DFT results

Within r2SCAN+rVV10, cubic ScSb(100) on tetragonal Ba4Sb2O(001) is found to have a shortest film–substrate distance of 3.16 Å and a potential step due to the interface dipole of 1.31 eV.